Computed values

When CuIn2Ge2N5 (space group Pmmm) is calculated with DFT-r2SCAN, the formation energy per atom is 0.21 eV per atom. When Eu3Cu2Se4 (europium copper selenide) (space group #58) is calculated with DFT-r2SCAN, the density ρ is 6.63 g/cm3, the energy relative to competing phases is 136 meV per atom and the cohesion energy is 4.22 eV per atom. We ran DFT-r2SCAN on LaMnCoSi2 (lanthanum manganese cobalt silicide) (space group #129) and found that its formation energy per atom is -0.65 eV per atom. When Cu5FeRh6O13 (copper iron rhodium oxide) (space group #187) (transition: Néel) is calculated with HSE06 fit to orders, the Curie–Weiss temperature ΘCW from a spin-model fit to HSE06 energies of magnetic orders is -1924 K.